At the r2SCAN+rVV10 level, In₃PTe₃ in Pmn2₁, no. 31 shows an incompressibility of 35 GPa.

At the DFT (r2SCAN) level, C14 Laves phase KAu₂ in P6₃/mmc, no. 194 shows an incompressibility of 62 GPa.